[r²SCAN] ordered Mo₀.₂₅W₀.₇₅Rh₂ in Cm: energy of formation = -0.3 eV per atom
[MACE-MPA-0 (machine-learned potential)] TiCr₅Si₂ in P4̄m2: energy of formation = -0.4 eV per atom